Simulation summary

Compound & Symmetry & System & Functional & Remark & Ionisation energy [eV] & lab value \\
\hline
GeSb2S2Te2 & - & sheet & PBE+D3(BJ) & doubtful & 5.2 & - \\
trigonal Hg2SeTe & P3m1, trigonal & (11-20) slab, 6.7 Å film & PBE+D3(BJ) & - & 5.2 & - \\
orthorhombic CSi3 & Fmm2, orthorhombic & (100) slab, 10.2 Å film & PBE & - & 5.0 & - \\
InBi (indium monobismuthide) & - & (110) thin film, about 10 Å thick & r2SCAN & - & 4.3 & - \\
monoclinic Ga5AlP6 & Cm, monoclinic & (010) slab, 5.8 Å film & HSE06@PBE & - & 5.9 & - \\
B1 lithium chloride & - & (110) slab, 12.6 Å film & HSE06@PBE & - & 7.7 & - \\
ZrOS & P213 & (001) surface, 11.5 Å film & LDA & - & 5.0 & - \\
cubic TaC (tantalum(IV) carbide) & F-43m, cubic & (110) slab, 6.7 Å film & LDA & - & 4.5 & - \\
Janus SnSSe & - & freestanding sheet, 2 layers & PBE0@PBE & doubtful & 6.7 & - \\
w-indium mononitride & - & (11-20) slab, 5.3 Å film & PBE+D4 & - & 5.2 & - \\
rhombohedral Mg2SSe & R3m, rhombohedral & (11-20) slab, 8.3 Å film & HSE06@PBE & - & 6.9 & - \\
wurtzite cadmium monosulfide & - & (10-10) slab, 7.1 Å film & LDA & - & 6.2 & CdS (P63mc): ionisation energy 7.21 eV \\
trigonal AuCuI2 & P3m1, trigonal & (11-20) slab, 6.7 Å film & PBE & - & 5.2 & - \\
InGaTe2 & - & freestanding sheet & PBE & doubtful & 5.2 & - \\
AlN (aluminium nitride) & - & freestanding sheet & LDA & - & 5.6 & - \\
TiSn2Se6 & - & sheet & r2SCAN & - & 5.9 & - \\